Simulation summary

compound & symmetry & method & real part of the relative permittivity at 633 nm & ε″(633 nm) \\
\hline
ZrTaB3 & Cmcm & r²SCAN & 3.0 & 21 \\